- bare TiN(100) vs. a-SiO2, σ(OH) = 4.1 nm⁻², initial uptake of WCl5 after the inhibitor (dimethylamino)trimethylsilane (100 Pa; a layer with a one-molecule gap in each cell wherever it stays), precursor partial pressure 10 Pa: transition-state theory on optB88-vdW//r2SCAN+rVV10 (no better than guessing on published processes) (remark: r2SCAN+rVV10 missed its lab check on sticking probabilities; first steps on ideal surfaces, not a film's selectivity; one patch of a glass that a learned potential made; the slab has a lower form; this approach missed its lab check on selectivity) log₁₀ of the uptake selectivity ratio, TiN(100) over SiO2, at 250 °C 3.0